Relaxed structures from a DFT study of Nb on Bi's site in BiSbTe3 (P2/m)

They can include metastable forms and reference structures, such as a clean host or a free molecule. Learned potentials proposed many of the starting structures, and made any amorphous part.

A periodic cell (Bi9NbSb10Te30, charge +2), relaxed in r2SCAN+rVV10 with forces of up to 0.22 eV/Å left:
50
Lattice="-7.5259 8.6777 0.0044 5.0161 4.3389 10.3884 2.5098 8.6777 -10.3928" pbc="T T T"
Sb 1.276 10.821 -8.385
Bi -2.515 13.025 -8.379
Te -3.711 15.411 -6.857
Te 0.081 8.662 -6.69
Te 0.107 12.982 -6.716
Te -1.206 6.513 -3.752
Te -1.208 10.846 -3.76
Te 2.447 8.674 -3.713
Te -5.112 13.014 -3.673
Te 2.463 13.019 -3.698
Te -1.203 15.153 -3.742
Bi -2.476 8.672 -2.053
Sb 1.247 6.51 -1.969
Sb -6.275 10.824 -2.034
Sb 1.236 10.805 -1.999
Bi -2.493 13.022 -2.035
Bi 5.001 12.977 -2.048
Sb 1.243 15.174 -1.958
Bi -2.505 17.34 -2.016
Te -0.003 4.362 0.025
Te -0.002 8.686 0.001
Te 3.764 10.858 0.014
Te -0.005 12.985 0.028
Te -3.761 15.174 0.029
Te 3.77 15.188 0.042
Te 0.007 17.354 0.001
Te -3.872 6.652 0.11
Te -3.844 10.685 0.136
Te -7.345 8.67 0.158
Sb -1.247 6.45 1.945
Nb -5.023 8.674 1.859
Bi 2.544 4.341 2.026
Bi 2.473 8.681 2.041
Sb -1.238 10.902 1.988
Sb 6.251 10.861 1.983
Sb -1.229 15.217 2.013
Bi 2.484 13.038 2.058
Te -2.718 8.668 3.451
Te 1.352 1.953 3.557
Te 1.173 6.485 3.734
Te 5.112 8.703 3.692
Te -2.419 13.021 3.716
Te 1.153 10.836 3.764
Te 1.212 15.226 3.771
Te 3.812 6.532 6.643
Te -3.705 10.822 6.632
Te -0.114 8.675 6.709
Te -0.085 13.043 6.679
Bi 2.544 8.666 8.358
Sb -1.271 10.826 8.361

A periodic cell (Bi9NbSb10Te30, atomic moments summing to 1.4 μB), relaxed in r2SCAN+rVV10:
50
Lattice="-7.5259 8.6777 0.0044 5.0161 4.3389 10.3884 2.5098 8.6777 -10.3928" pbc="T T T"
Sb 1.303 10.841 -8.382
Bi -2.504 13.043 -8.367
Te -3.711 15.373 -6.865
Te 0.093 8.665 -6.699
Te 0.093 13.002 -6.7
Te -1.21 6.507 -3.751
Te -1.217 10.847 -3.762
Te 2.435 8.683 -3.706
Te -5.109 13.028 -3.673
Te 2.471 13.001 -3.689
Te -1.213 15.153 -3.722
Sb 1.248 6.501 -1.99
Bi -2.509 8.672 -2.035
Sb -6.3 10.849 -1.967
Sb 1.254 10.815 -2.002
Bi -2.504 13.006 -2.043
Bi 5.026 12.979 -2.044
Bi -2.494 17.33 -2.022
Sb 1.268 15.165 -1.932
Te 0.012 4.33 -0.027
Te -0.005 8.682 0.001
Te 3.747 10.85 0.002
Te 0.002 13.005 0.01
Te -3.756 15.188 0.005
Te 3.76 15.179 -0.007
Te 0.007 17.331 -0.003
Te -3.847 6.633 0.087
Te -7.392 8.672 0.094
Te -3.833 10.716 0.105
Nb -5.028 8.681 1.873
Bi 2.509 4.332 2.036
Sb -1.257 6.499 1.991
Bi 2.473 8.68 2.034
Sb -1.255 10.869 2.023
Sb 6.281 10.875 2.003
Bi 2.485 13.035 2.036
Sb -1.229 15.213 2.001
Te -2.667 8.655 3.45
Te 1.333 1.98 3.562
Te 5.105 8.688 3.683
Te -2.432 13.003 3.713
Te 1.187 6.492 3.758
Te 1.181 10.838 3.763
Te 1.218 15.21 3.764
Te -3.703 10.834 6.625
Te 3.789 6.535 6.651
Te -0.094 8.677 6.723
Te -0.091 13.016 6.698
Bi 2.51 8.683 8.362
Sb -1.264 10.839 8.38

A periodic cell (Bi9NbSb10Te30, charge -2), relaxed in r2SCAN+rVV10:
50
Lattice="-7.5259 8.6777 0.0044 5.0161 4.3389 10.3884 2.5098 8.6777 -10.3928" pbc="T T T"
Sb 1.248 10.859 -8.376
Bi -2.531 13.042 -8.412
Te -3.616 15.417 -6.875
Te 0.082 8.679 -6.69
Te 0.094 12.99 -6.728
Te -1.275 6.522 -3.811
Te -1.23 10.855 -3.774
Te 2.407 8.714 -3.724
Te 2.482 12.99 -3.653
Te -5.128 13.088 -3.679
Te -1.211 15.154 -3.717
Bi -2.509 8.687 -2.091
Bi -2.497 13.009 -2.063
Sb 1.239 6.505 -2.016
Sb 1.31 10.807 -1.979
Bi 5.066 12.993 -2.025
Bi -2.468 17.324 -2.032
Sb -6.311 10.847 -1.924
Sb 1.277 15.127 -1.845
Te -0.019 4.312 -0.081
Te 3.711 6.505 -0.027
Te -0.061 8.687 0.002
Te 3.75 10.84 0.008
Te -0.021 13.017 0.022
Te 3.776 15.205 0.005
Te -0.029 17.33 -0.001
Te -3.85 6.646 0.084
Te -7.368 8.697 0.102
Te -3.831 10.68 0.097
Sb -1.246 6.465 1.941
Nb -5 8.681 1.908
Bi 2.508 4.29 1.971
Bi 2.42 8.69 2.012
Bi 2.475 13.039 2.012
Sb -1.26 15.212 1.963
Sb -1.258 10.881 2.071
Sb 6.266 10.863 2.062
Te -2.751 8.588 3.4
Te 1.413 1.921 3.533
Te 1.184 6.466 3.708
Te 5.086 8.697 3.671
Te -2.464 13.013 3.703
Te 1.209 15.217 3.732
Te 1.172 10.851 3.765
Te -3.717 10.819 6.627
Te 3.747 6.53 6.656
Te -0.177 8.687 6.705
Te -0.156 13.003 6.682
Bi 2.463 8.715 8.32
Sb -1.256 10.842 8.364

A periodic cell (Bi9NbSb10Te30, charge -2, atomic moments summing to 1.5 μB), relaxed in r2SCAN+rVV10:
50
Lattice="-7.5259 8.6777 0.0044 5.0161 4.3389 10.3884 2.5098 8.6777 -10.3928" pbc="T T T"
Sb 1.311 10.854 -8.385
Bi -2.531 13.055 -8.343
Te -3.68 15.376 -6.823
Te 0.107 8.665 -6.701
Te 0.108 13.005 -6.721
Te -1.234 6.491 -3.764
Te -1.196 10.852 -3.759
Te 2.446 8.698 -3.691
Te 2.484 13.009 -3.673
Te -5.096 13.054 -3.664
Te -1.202 15.159 -3.707
Sb 1.251 6.487 -1.997
Bi -2.511 8.67 -2.042
Sb 1.289 10.816 -1.983
Bi -2.484 13 -2.04
Bi 5.028 13.001 -2.02
Bi -2.485 17.33 -2.008
Sb -6.298 10.839 -1.932
Sb 1.275 15.168 -1.9
Te -0.007 4.325 -0.044
Te 3.758 6.507 -0.015
Te -0.01 8.686 -0.006
Te 3.765 10.84 0.008
Te 0.01 13.017 0.008
Te 3.779 15.18 0
Te 0.013 17.347 0.001
Te -3.823 6.621 0.066
Te -7.4 8.678 0.069
Te -3.828 10.73 0.077
Nb -5.025 8.677 1.868
Bi 2.473 4.317 2.031
Sb -1.266 6.5 1.954
Bi 2.459 8.675 2.036
Sb -1.275 10.842 2.005
Sb 6.312 10.865 2.029
Bi 2.493 13.026 2.029
Sb -1.252 15.193 1.986
Te -2.667 8.652 3.44
Te 1.344 1.989 3.568
Te 1.174 6.493 3.747
Te 5.108 8.673 3.675
Te -2.451 12.997 3.681
Te 1.184 10.835 3.758
Te 1.222 15.204 3.757
Te -3.71 10.831 6.639
Te 3.773 6.52 6.657
Te -0.135 8.68 6.727
Te -0.105 13.027 6.707
Bi 2.476 8.686 8.338
Sb -1.279 10.858 8.399

A periodic cell (Bi9NbSb10Te30, charge -1, atomic moments summing to 2 μB), relaxed in r2SCAN+rVV10 with forces of up to 0.18 eV/Å left:
50
Lattice="-7.5259 8.6777 0.0044 5.0161 4.3389 10.3884 2.5098 8.6777 -10.3928" pbc="T T T"
Sb 1.304 10.852 -8.378
Bi -2.525 13.045 -8.344
Te -3.709 15.364 -6.829
Te 0.102 8.668 -6.692
Te 0.11 13.014 -6.694
Te -1.215 6.499 -3.766
Te -1.201 10.857 -3.771
Te 2.435 8.685 -3.715
Te 2.464 12.993 -3.702
Te -5.096 13.051 -3.688
Te -1.201 15.157 -3.727
Sb 1.247 6.499 -1.997
Bi -2.514 8.672 -2.032
Sb 1.273 10.816 -1.987
Sb -6.298 10.853 -1.956
Bi -2.491 13 -2.043
Bi 5.024 12.994 -2.027
Bi -2.49 17.318 -2.009
Sb 1.277 15.156 -1.919
Te 0.012 4.321 -0.031
Te -0.007 8.686 0
Te 3.744 10.84 0.001
Te 0.011 13.021 -0.001
Te -3.756 15.191 -0.002
Te 3.768 15.175 -0.01
Te 0.009 17.343 -0.006
Te -3.823 6.615 0.07
Te -7.418 8.669 0.077
Te -3.819 10.743 0.089
Nb -5.018 8.679 1.872
Bi 2.483 4.333 2.039
Sb -1.269 6.503 1.975
Bi 2.465 8.677 2.039
Sb -1.258 10.859 2.01
Sb 6.294 10.855 2.019
Bi 2.492 13.031 2.034
Sb -1.242 15.196 1.991
Te -2.658 8.661 3.484
Te 1.332 1.995 3.573
Te 5.114 8.671 3.695
Te -2.436 13.007 3.701
Te 1.165 6.5 3.768
Te 1.184 10.832 3.775
Te 1.206 15.21 3.772
Te 3.786 6.524 6.647
Te -3.696 10.832 6.629
Te -0.116 8.675 6.693
Te -0.1 13.025 6.689
Bi 2.492 8.678 8.356
Sb -1.269 10.844 8.379

A periodic cell (Bi9NbSb10Te30, charge +1, atomic moments summing to 0.7 μB), relaxed in r2SCAN+rVV10:
50
Lattice="-7.5259 8.6777 0.0044 5.0161 4.3389 10.3884 2.5098 8.6777 -10.3928" pbc="T T T"
Sb 1.305 10.827 -8.397
Bi -2.501 13.037 -8.38
Te -3.709 15.406 -6.877
Te 0.091 8.662 -6.7
Te 0.104 12.983 -6.715
Te -1.211 6.517 -3.756
Te -1.22 10.842 -3.753
Te 2.434 8.682 -3.706
Te -5.111 13.025 -3.675
Te 2.462 13.012 -3.684
Te -1.211 15.152 -3.726
Sb 1.249 6.511 -1.982
Bi -2.489 8.669 -2.04
Sb -6.293 10.837 -2.003
Sb 1.241 10.811 -1.988
Bi -2.505 13.016 -2.039
Bi 5.012 12.975 -2.05
Bi -2.501 17.338 -2.027
Sb 1.253 15.165 -1.938
Te -0.003 4.347 0.001
Te 3.762 6.502 0.016
Te -0.004 8.686 0.001
Te 3.753 10.854 0.004
Te -0.001 12.999 0.015
Te 3.769 15.192 0.019
Te 0.004 17.342 -0.001
Te -3.864 6.648 0.111
Te -7.369 8.66 0.115
Te -3.84 10.694 0.13
Nb -5.028 8.679 1.856
Bi 2.521 4.329 2.029
Sb -1.254 6.472 1.978
Bi 2.474 8.681 2.046
Sb -1.247 10.886 2.025
Sb 6.263 10.871 1.986
Bi 2.488 13.035 2.049
Sb -1.226 15.216 2.012
Te -2.696 8.667 3.431
Te 1.358 1.953 3.573
Te 5.107 8.697 3.689
Te -2.426 13.013 3.715
Te 1.188 6.486 3.751
Te 1.175 10.841 3.769
Te 1.221 15.216 3.761
Te 3.793 6.537 6.64
Te -3.703 10.831 6.629
Te -0.098 8.67 6.715
Te -0.086 13.035 6.696
Bi 2.527 8.675 8.347
Sb -1.262 10.824 8.371

A periodic cell (Bi19NbSb20Te60, charge +1, atomic moments summing to 0.7 μB), relaxed in r2SCAN+rVV10:
100
Lattice="10.0357 4.3389 -10.3972 -2.5098 13.0166 10.3928 12.5419 4.3389 10.384" pbc="T T T"
Te 11.361 6.26 -6.882
Te 7.601 4.314 -6.707
Te 9.974 4.335 -3.691
Te 6.329 6.477 -3.726
Te 13.879 6.516 -3.748
Te 9.983 8.669 -3.684
Bi 5.049 4.337 -2.019
Sb 8.793 6.496 -1.988
Sb 16.285 6.483 -1.968
Bi 12.55 8.67 -2.014
Sb 8.765 10.827 -1.977
Te 7.521 4.328 0.025
Te 3.77 6.49 0.019
Te 11.289 6.502 0.004
Te 7.537 8.674 -0.005
Te 15.054 8.685 0.017
Te 18.835 10.845 0.012
Te 11.293 10.855 -0.013
Te 7.531 13.007 -0.019
Te 15.04 13.041 0.014
Te 3.684 2.03 0.115
Te 11.211 15.319 0.105
Te 7.698 17.357 0.114
Nb 10.029 17.349 1.774
Bi 2.503 4.32 2.039
Bi 10.023 4.33 2.048
Sb 6.289 6.504 2
Sb 13.814 6.501 1.993
Bi 10.027 8.681 2.027
Bi 17.548 8.662 2.033
Sb 6.291 10.844 1.984
Sb 13.806 10.83 2
Sb 21.339 10.827 1.981
Bi 10.017 13.018 2.023
Bi 17.552 13.009 2.041
Sb 6.303 15.187 1.988
Sb 13.794 15.156 1.984
Bi 2.508 8.657 2.05
Te 12.316 17.344 3.435
Te 8.837 15.392 3.517
Te 5.09 4.332 3.686
Te 16.237 6.488 3.745
Te 5.093 8.676 3.691
Te 12.608 8.665 3.686
Te 16.232 10.829 3.747
Te 8.71 10.857 3.747
Te 5.107 13.021 3.667
Te 12.598 13.009 3.683
Te 20.162 12.961 3.679
Te 16.198 15.176 3.739
Te 1.186 6.477 3.767
Te 8.72 6.511 3.754
Te 3.845 10.864 6.644
Te 3.837 15.186 6.647
Te 11.363 15.191 6.642
Te 18.873 15.168 6.637
Te 7.47 4.373 6.746
Te 3.852 6.533 6.677
Te 11.374 6.519 6.657
Te -0.07 8.703 6.716
Te 7.471 8.689 6.728
Te 14.995 8.669 6.724
Te 11.367 10.861 6.651
Te 7.48 13.046 6.709
Te 14.988 13.008 6.715
Te 14.961 17.368 6.704
Bi 2.535 13.02 8.343
Bi 10.035 4.332 8.359
Sb 13.793 6.521 8.369
Bi 2.531 8.675 8.353
Bi 10.054 8.699 8.378
Sb -1.257 10.836 8.384
Sb 6.276 10.875 8.408
Sb 13.778 10.855 8.427
Bi 10.053 13.026 8.371
Bi 17.563 13.008 8.377
Sb 6.276 15.178 8.413
Sb 13.777 15.179 8.395
Bi 17.558 17.33 8.363
Bi 10.045 17.353 8.353
Sb 6.284 6.537 8.457
Te 12.546 8.667 10.399
Te 8.781 10.845 10.399
Te 5.012 13.015 10.393
Te 12.548 13.004 10.405
Te 8.778 15.185 10.4
Te 16.304 15.174 10.388
Te 12.543 17.35 10.393
Te 16.311 19.519 10.384
Sb 11.311 10.833 12.386
Bi 7.505 13.011 12.412
Sb 3.753 15.189 12.37
Sb 11.297 15.168 12.402
Bi 15.046 17.345 12.413
Te 10.088 12.993 14.081
Te 6.164 15.165 14.131
Te 13.731 15.172 14.139
Te 10.098 17.338 14.083
Te 8.873 15.183 17.051
Te 12.489 17.365 17.078

A periodic cell (Bi19NbSb20Te60, charge +2), relaxed in r2SCAN+rVV10:
100
Lattice="10.0357 4.3389 -10.3972 -2.5098 13.0166 10.3928 12.5419 4.3389 10.384" pbc="T T T"
Te 11.368 6.262 -6.891
Te 7.593 4.321 -6.704
Te 13.88 6.505 -3.758
Te 9.975 4.329 -3.704
Te 6.324 6.464 -3.74
Te 9.979 8.637 -3.696
Bi 5.048 4.34 -2.026
Sb 8.795 6.505 -2.007
Sb 16.276 6.473 -1.989
Bi 12.558 8.648 -2.022
Sb 8.754 10.827 -1.978
Te 7.513 4.317 0.035
Te 3.765 6.485 0.029
Te 11.287 6.5 0.003
Te 7.527 8.664 0
Te 15.057 8.681 0.008
Te 18.834 10.845 0.026
Te 11.287 10.854 -0.001
Te 7.524 12.999 -0.027
Te 15.05 13.038 0.024
Te 3.668 1.996 0.139
Te 11.195 15.345 0.123
Te 7.721 17.342 0.132
Nb 10.022 17.345 1.832
Bi 2.526 4.345 2.02
Bi 10.031 4.334 2.046
Sb 6.297 6.52 2.017
Sb 13.813 6.5 1.999
Bi 10.027 8.666 2.037
Bi 17.531 8.665 2.044
Sb 6.291 10.847 1.987
Sb 13.812 10.819 2.013
Sb 21.326 10.824 1.973
Bi 10.043 12.992 2.004
Bi 17.55 13.01 2.048
Sb 13.797 15.144 1.973
Sb 6.262 15.194 1.974
Bi 2.504 8.674 2.051
Te 12.311 17.351 3.423
Te 8.859 15.412 3.494
Te 5.098 4.351 3.699
Te 5.094 8.699 3.704
Te 12.61 8.67 3.698
Te 8.726 10.869 3.742
Te 5.102 13.044 3.668
Te 12.608 13.009 3.684
Te 20.155 12.976 3.676
Te 16.194 15.189 3.738
Te 1.196 6.48 3.757
Te 8.729 6.518 3.77
Te 16.232 6.495 3.759
Te 16.232 10.839 3.769
Te 11.362 10.839 6.642
Te 3.833 10.851 6.636
Te 3.829 15.168 6.641
Te 11.358 15.183 6.622
Te 18.873 15.156 6.624
Te 7.491 4.345 6.727
Te 3.83 6.521 6.661
Te 11.378 6.499 6.657
Te 14.982 8.646 6.721
Te -0.07 8.673 6.719
Te 7.464 8.676 6.715
Te 7.475 13.025 6.697
Te 14.979 12.993 6.702
Te 14.959 17.349 6.689
Bi 2.539 13.011 8.328
Bi 10.044 17.338 8.35
Bi 10.04 4.333 8.368
Sb 6.276 6.511 8.412
Sb 13.791 6.509 8.365
Bi 2.537 8.666 8.357
Bi 10.053 8.693 8.375
Sb -1.266 10.83 8.37
Sb 6.281 10.864 8.401
Sb 13.77 10.85 8.417
Bi 10.055 13.021 8.357
Bi 17.564 13.02 8.363
Sb 6.278 15.167 8.4
Sb 13.776 15.176 8.383
Bi 17.558 17.331 8.356
Te 12.544 8.666 10.399
Te 8.779 10.844 10.396
Te 5.015 13.021 10.387
Te 12.545 13.003 10.401
Te 8.78 15.183 10.395
Te 16.299 15.17 10.386
Te 12.545 17.349 10.389
Te 16.325 19.517 10.404
Sb 11.31 10.842 12.378
Bi 7.504 13.012 12.413
Sb 3.772 15.219 12.359
Sb 11.293 15.171 12.403
Bi 15.025 17.344 12.425
Te 10.091 13.006 14.085
Te 6.165 15.18 14.13
Te 10.102 17.35 14.088
Te 13.728 15.179 14.154
Te 8.855 15.178 17.041
Te 12.477 17.344 17.068

A periodic cell (Bi19NbSb20Te60, atomic moments summing to 1.4 μB), relaxed in r2SCAN+rVV10:
100
Lattice="10.0357 4.3389 -10.3972 -2.5098 13.0166 10.3928 12.5419 4.3389 10.384" pbc="T T T"
Te 11.344 6.287 -6.843
Te 7.607 4.335 -6.703
Te 13.87 6.518 -3.759
Te 9.973 4.336 -3.694
Te 6.325 6.472 -3.737
Te 9.975 8.656 -3.691
Bi 5.033 4.339 -2.026
Sb 8.774 6.488 -1.978
Sb 16.304 6.503 -1.988
Bi 12.552 8.671 -2.03
Sb 8.766 10.827 -1.996
Te 7.524 4.343 0.004
Te 3.76 6.489 0.015
Te 11.287 6.506 0.005
Te 7.528 8.675 0
Te 15.058 8.679 0.004
Te 11.29 10.862 0.005
Te 7.518 13.007 -0.012
Te 3.693 2.042 0.112
Te 11.218 15.319 0.104
Te 7.661 17.356 0.097
Nb 10.043 17.354 1.824
Bi 2.497 4.315 2.039
Bi 10.011 4.328 2.043
Sb 6.285 6.505 2.005
Sb 13.815 6.509 1.995
Bi 2.496 8.671 2.043
Bi 10.024 8.681 2.034
Bi 17.556 8.675 2.027
Sb 21.358 10.836 1.991
Sb 6.283 10.852 1.999
Sb 13.816 10.85 1.994
Bi 10.023 13.033 2.021
Bi 17.551 13.024 2.044
Sb 6.307 15.198 1.992
Sb 13.795 15.201 2.012
Te 8.839 15.403 3.543
Te 12.369 17.357 3.489
Te 5.083 4.343 3.704
Te 5.084 8.686 3.699
Te 12.612 8.684 3.69
Te 5.105 13.031 3.691
Te 12.608 13.027 3.686
Te 20.153 13.009 3.694
Te 1.186 6.489 3.761
Te 8.716 6.519 3.763
Te 16.245 6.51 3.751
Te 16.241 10.848 3.755
Te 8.717 10.874 3.751
Te 16.219 15.205 3.766
Te 11.361 6.502 6.649
Te 11.36 10.846 6.638
Te 3.826 10.858 6.644
Te 3.826 15.171 6.645
Te 11.357 15.188 6.623
Te 18.878 15.161 6.629
Te 7.487 4.343 6.729
Te 3.824 6.533 6.662
Te -0.065 8.681 6.719
Te 7.455 8.681 6.712
Te 14.986 8.664 6.71
Te 7.471 13.031 6.699
Te 14.983 13.002 6.697
Te 14.962 17.347 6.683
Bi 17.558 17.346 8.344
Bi 10.054 17.361 8.347
Bi 10.047 4.34 8.37
Sb 6.275 6.535 8.447
Sb 13.78 6.502 8.397
Bi 2.527 8.673 8.36
Bi 10.044 8.688 8.365
Sb -1.273 10.842 8.403
Sb 13.78 10.847 8.403
Sb 6.27 10.868 8.405
Bi 2.522 13.017 8.351
Bi 10.052 13.027 8.358
Bi 17.564 13.014 8.367
Sb 6.27 15.184 8.405
Sb 13.779 15.187 8.378
Te 8.776 6.517 10.394
Te 5.025 8.688 10.397
Te 12.54 8.676 10.393
Te 8.778 10.852 10.394
Te 5.017 13.025 10.391
Te 12.542 13.012 10.394
Te 8.78 15.19 10.394
Te 16.301 15.178 10.386
Te 12.546 17.355 10.391
Te 16.302 19.521 10.377
Sb 11.298 10.844 12.395
Bi 7.503 13.02 12.431
Sb 3.756 15.172 12.412
Sb 11.299 15.184 12.393
Bi 15.05 17.358 12.42
Te 10.097 13.021 14.089
Te 13.733 15.19 14.146
Te 10.098 17.357 14.083
Te 6.184 15.177 14.165
Te 8.847 15.184 17.038
Te 12.471 17.349 17.085

A periodic cell (Bi19NbSb20Te60, charge -1, atomic moments summing to 2 μB), relaxed in r2SCAN+rVV10:
100
Lattice="10.0357 4.3389 -10.3972 -2.5098 13.0166 10.3928 12.5419 4.3389 10.384" pbc="T T T"
Te 11.335 6.313 -6.828
Te 7.604 4.337 -6.692
Te 13.868 6.51 -3.761
Te 9.974 4.336 -3.698
Te 6.316 6.466 -3.725
Te 9.965 8.655 -3.694
Bi 5.017 4.313 -1.999
Sb 8.765 6.481 -1.977
Sb 16.311 6.511 -1.986
Bi 12.546 8.682 -2.033
Sb 8.769 10.826 -2.001
Te 7.527 4.34 0.001
Te 3.76 6.503 0.007
Te 11.285 6.504 0.008
Te 7.525 8.673 0.005
Te 15.05 8.676 0.006
Te 11.288 10.843 -0.005
Te 18.804 10.852 -0.004
Te 7.518 13.007 -0.003
Te 3.696 2.054 0.094
Te 11.223 15.301 0.085
Te 7.648 17.358 0.091
Nb 10.021 17.353 1.876
Bi 10.011 4.33 2.039
Sb 6.278 6.498 2.003
Sb 13.809 6.509 1.995
Bi 2.492 8.665 2.045
Bi 10.02 8.684 2.034
Bi 17.556 8.674 2.024
Sb 21.362 10.84 2.019
Sb 6.285 10.85 2
Sb 13.804 10.855 1.988
Bi 10.012 13.042 2.04
Bi 17.546 13.021 2.039
Sb 6.316 15.19 2.02
Sb 13.785 15.205 2.014
Bi 2.484 4.307 2.061
Te 12.359 17.353 3.494
Te 8.827 15.373 3.564
Te 5.077 4.332 3.706
Te 5.083 8.676 3.697
Te 12.61 8.686 3.69
Te 5.1 13.027 3.7
Te 12.603 13.03 3.691
Te 20.144 13.008 3.699
Te 1.182 6.494 3.774
Te 8.712 6.513 3.76
Te 16.243 6.513 3.754
Te 16.235 10.847 3.751
Te 8.711 10.866 3.76
Te 16.218 15.202 3.76
Te 3.825 10.847 6.65
Te 11.355 10.842 6.64
Te 11.351 15.185 6.628
Te 18.877 15.167 6.631
Te 7.49 4.338 6.737
Te 3.814 6.535 6.668
Te 11.356 6.497 6.656
Te -0.07 8.684 6.725
Te 7.456 8.675 6.713
Te 14.983 8.665 6.718
Te 7.464 13.029 6.696
Te 14.98 13.009 6.701
Te 3.825 15.182 6.65
Te 14.962 17.347 6.691
Bi 17.564 17.344 8.347
Bi 10.053 17.369 8.349
Bi 10.054 4.334 8.385
Sb 13.784 6.493 8.423
Bi 2.511 8.686 8.379
Bi 10.044 8.679 8.371
Sb -1.267 10.849 8.434
Sb 13.783 10.837 8.407
Sb 6.259 10.86 8.399
Bi 2.508 13.015 8.381
Bi 10.045 13.021 8.36
Bi 17.56 12.999 8.374
Sb 6.262 15.187 8.399
Sb 13.78 15.185 8.384
Sb 6.27 6.537 8.458
Te 5.025 8.681 10.39
Te 12.54 8.678 10.395
Te 8.777 10.849 10.399
Te 5.015 13.019 10.393
Te 12.538 13.012 10.398
Te 8.78 15.187 10.397
Te 16.299 15.181 10.393
Te 12.542 17.353 10.398
Te 16.294 19.517 10.381
Sb 11.297 10.842 12.4
Bi 7.501 13.019 12.428
Sb 3.745 15.165 12.417
Sb 11.297 15.183 12.39
Bi 15.047 17.354 12.424
Te 10.095 13.02 14.09
Te 13.731 15.188 14.15
Te 10.097 17.356 14.084
Te 6.182 15.176 14.161
Te 8.848 15.186 17.048
Te 12.467 17.351 17.103

A periodic cell (Bi19NbSb20Te60, charge +1, atomic moments summing to 0.8 μB), relaxed in r2SCAN+rVV10:
100
Lattice="10.0357 4.3389 -10.3972 -2.5098 13.0166 10.3928 12.5419 4.3389 10.384" pbc="T T T"
Te 11.36 6.289 -6.858
Te 7.61 4.328 -6.701
Te 13.879 6.506 -3.752
Te 9.975 4.333 -3.695
Te 6.328 6.471 -3.737
Te 9.977 8.637 -3.693
Bi 5.048 4.336 -2.029
Sb 8.794 6.497 -1.992
Sb 16.284 6.48 -1.977
Bi 12.552 8.667 -2.014
Sb 8.76 10.821 -1.98
Te 7.514 4.322 0.027
Te 3.772 6.496 0.011
Te 11.287 6.502 0.008
Te 7.531 8.674 0
Te 15.059 8.681 0.014
Te 11.296 10.847 -0.012
Te 18.833 10.849 0.016
Te 7.529 13.004 -0.021
Te 15.051 13.036 0.017
Te 3.682 2.028 0.116
Te 11.211 15.32 0.099
Te 7.712 17.351 0.119
Nb 10.02 17.35 1.795
Bi 2.499 4.322 2.04
Bi 10.024 4.337 2.048
Sb 6.285 6.508 2.014
Sb 13.816 6.505 2.003
Bi 10.023 8.685 2.037
Bi 17.549 8.666 2.036
Sb 6.294 10.847 1.995
Sb 13.807 10.832 2.006
Sb 21.358 10.829 1.995
Bi 10.023 13.02 2.024
Bi 17.55 13.01 2.045
Sb 6.303 15.191 1.994
Sb 13.784 15.159 1.98
Bi 2.505 8.658 2.051
Te 12.318 17.354 3.44
Te 8.85 15.396 3.525
Te 5.089 4.342 3.698
Te 5.092 8.688 3.703
Te 12.609 8.678 3.697
Te 5.108 13.044 3.674
Te 12.604 13.017 3.688
Te 20.157 12.984 3.682
Te 16.2 15.189 3.741
Te 1.184 6.488 3.773
Te 8.723 6.521 3.765
Te 16.243 6.5 3.757
Te 16.238 10.838 3.763
Te 8.714 10.869 3.759
Te 3.839 10.847 6.637
Te 11.36 10.847 6.644
Te 3.836 15.181 6.64
Te 11.358 15.184 6.632
Te 18.878 15.161 6.629
Te 7.486 4.346 6.729
Te 3.829 6.52 6.664
Te 11.375 6.505 6.653
Te -0.069 8.682 6.714
Te 7.465 8.675 6.717
Te 14.984 8.657 6.711
Te 7.474 13.03 6.698
Te 14.982 12.999 6.702
Te 14.961 17.35 6.694
Bi 2.532 13.015 8.345
Bi 10.034 4.332 8.364
Sb 6.28 6.521 8.428
Sb 13.799 6.515 8.357
Bi 2.535 8.674 8.358
Bi 10.052 8.695 8.376
Sb -1.257 10.83 8.369
Sb 6.277 10.869 8.4
Sb 13.779 10.856 8.42
Bi 10.053 13.024 8.364
Bi 17.561 13.006 8.371
Sb 6.275 15.179 8.402
Sb 13.78 15.179 8.386
Bi 17.561 17.328 8.358
Bi 10.048 17.352 8.353
Te 12.548 8.673 10.397
Te 8.78 10.846 10.398
Te 5.012 13.018 10.39
Te 12.547 13.005 10.402
Te 8.779 15.185 10.401
Te 16.303 15.173 10.388
Te 12.546 17.35 10.394
Te 16.324 19.52 10.395
Sb 11.31 10.839 12.387
Bi 7.503 13.014 12.416
Sb 3.754 15.201 12.366
Sb 11.295 15.172 12.412
Bi 15.038 17.346 12.419
Te 10.091 13.011 14.088
Te 6.166 15.179 14.134
Te 10.1 17.353 14.091
Te 13.737 15.183 14.151
Te 8.855 15.178 17.04
Te 12.483 17.349 17.068

A periodic cell (Bi9NbSb10Te30, charge +2), relaxed in HSE06:
50
Lattice="-7.5259 8.6777 0.0044 5.0161 4.3389 10.3884 2.5098 8.6777 -10.3928" pbc="T T T"
Sb 1.286 10.821 -8.388
Bi -2.512 13.036 -8.391
Te -3.695 15.444 -6.92
Te 0.107 12.975 -6.75
Te 0.09 8.658 -6.727
Te -1.203 6.515 -3.714
Te 2.439 8.672 -3.672
Te -1.199 10.837 -3.72
Te 2.463 13.032 -3.652
Te -1.198 15.139 -3.687
Te -5.126 12.998 -3.63
Sb 1.249 6.507 -1.961
Bi -2.475 8.667 -2.042
Sb -6.268 10.818 -2.027
Sb 1.241 10.797 -1.993
Bi -2.491 13.019 -2.027
Bi 4.989 12.975 -2.034
Bi -2.508 17.336 -1.998
Sb 1.246 15.177 -1.941
Te -0.016 4.373 0.031
Te 3.758 6.489 0.024
Te -0.003 8.686 -0.005
Te 3.776 10.855 0.012
Te -0.008 12.978 0.03
Te 3.769 15.193 0.046
Te 0.012 17.349 0.001
Te -3.88 6.668 0.122
Te -3.855 10.673 0.147
Te -7.326 8.673 0.166
Nb -5.025 8.677 1.802
Sb -1.261 6.449 1.945
Bi 2.538 4.33 2.016
Bi 2.473 8.687 2.027
Sb -1.249 10.907 1.99
Sb 6.259 10.872 1.982
Bi 2.485 13.043 2.041
Sb -1.23 15.223 2.009
Te -2.756 8.675 3.388
Te 1.362 1.92 3.503
Te 1.169 6.486 3.683
Te 5.115 8.71 3.657
Te 1.147 10.844 3.722
Te -2.42 13.02 3.677
Te 1.209 15.223 3.728
Te 3.822 6.537 6.688
Te -3.695 10.828 6.683
Te -0.089 13.049 6.705
Te -0.11 8.674 6.762
Bi 2.554 8.663 8.371
Sb -1.266 10.824 8.366
